formula & system & functional & remark & 5th-layer-to-adatom segregation energy (negative if favourable) [eV] \\
\hline
clean GaN(0001)-2×2 with Ga adatoms & neutral Y atom on Ga's site, 1.05 nm² cell & rev-vdW-DF2//r²SCAN+rVV10 & r2SCAN+rVV10 missed its lab check; includes a rearrangement of the surface; the dopant has lost some of that site's bonds & 1.60 \\